Computed values

RPBE run on ScTaO4 (I-4m2) (remark: doubtful: it includes the strain energy of another functional's geometry) finished: formation enthalpy = -3.05 eV atom⁻¹
PET-OMat-S (machine-learned potential) run on MnFe2NiB2 (Fmm2), +1.8% shear, axes [100] and [010] finished: energy relative to the unstrained structure = 1.109 meV/atom, shearing stress = 2.193 GPa